First-principles data

| crystal | space group | system | method | result |
|---|---|---|---|---|
| tetragonal TiAuIn2 | P4/mmm | - | SOGGA11 | density of states within about 0.4 eV of the Fermi energy 0.587 states/eV per atom |
| Ra3Sr2CaSe3Te3 | Cm | - | r²SCAN | direction-averaged hole mass mh (harmonic mean) 0.495 m₀; maximum zone-centre vibrational frequency of the computational cell 156.8 cm^-1; energy of mixing ΔE_mix (reference states: RaSrSeTe and RaCaSeTe, both in space group R3m) 3.650 meV per atom |
| trigonal ordered Si0.4375Ge0.5625 | P3m1 | - | HSE06 | computed minimum vertical band gap 0.869 eV |
| MgInBr3 | Pm-3m | - | r²SCAN | maximum zone-centre vibrational frequency of the computational cell 257.5 cm^-1 |
| AgNi5 | Cmmm | - | EAM (force field) | mean atomic volume 12 A^3/atom |
| trigonal ScTi2N3 | P-3m1 | fixed ScHf2N3 cell | PBEsol | product of resistivity and electron mean free path along the c direction 23.75 10⁻¹⁶ Ω m² |
| monoclinic AlBP2 | Cm | - | r²SCAN | average distance from B to its 4 nearest neighbors 2.060 Å; average distance from Al to its 4 nearest neighbors 2.307 Å |
| rhombohedral Al6Ge5 | R-3c | - | r2SCAN+rVV10 | mean atomic volume 20 A^3/atom |